With r²SCAN, we obtain for MnTbSi (P4/nmm) a bulk modulus of 86 GPa.